Simulation summary

Task: estimate the vdW-DF-C09 result for AsSe (C2/c) (at 4.5 GPa).
Answer: enthalpy relative to the Cmc21 phase -72.41 meV atom⁻¹